Simulation summary

We ran r²SCAN on FeRh4CuIn2 in P4/mmm and found that its local magnetic moment on Fe is 3.49 μB and its local magnetic moment on Rh is 0.41 μB.
When LaB2C2 in I4/mcm, #140 is calculated with r²SCAN, the mean Bader charge on lanthanum atoms is 1.69 e, the mean Bader charge on boron atoms is 1.71 e and the mean Bader charge on carbon atoms is -2.55 e.